Simulation summary

r2SCAN+rVV10 predicts that Al3B3N4Sb2 in P3m1 has an E_form of -0.4 eV per atom.